Simulation summary

With DFT-r2SCAN, we obtain for HfO2 (hafnium oxide) (No. 12) (+0.8% biaxial strain in the (100) plane) (remark: doubtful) a hole mass (harmonic mean over directions) of 4.967 m_e.